MACE-MPA-0 (machine-learned potential) predicts that Pt$_3$Cd$_3$Sn$_2$ (Pm, no. 6) (-1% isotropic strain within the (001) plane) (remark: doubtful: it relaxed to a cell whose proportions differ from the given one's by over 8%) has an energy relative to the unstrained cell of 1.048 meV/atom and a mean in-plane stress, positive in tension of -0.817 GPa.

MACE-MPA-0 (machine-learned potential) predicts that YBiCr2O6 (R3) (+1.2% biaxial strain in the (0001) plane) has an energy relative to the unstrained cell of 3.087 meV/atom and a mean in-plane stress, positive in tension of 3.194 GPa.

MACE-MPA-0+D3(BJ) (machine-learned potential) predicts that cubic aluminium nitride (F$\bar{4}$3m, no. 216) (-1% isotropic strain within the (111) plane) has an energy relative to the unstrained cell of 3.302 meV/atom and a mean in-plane stress, positive in tension of -5.118 GPa.

PBEsol predicts that InGaP2 (P3m1) (+2% uniaxial strain along [0001], other dimensions held) has an energy relative to the unstrained cell of 4.022 meV/atom and a uniaxial stress, positive in tension of 3.077 GPa.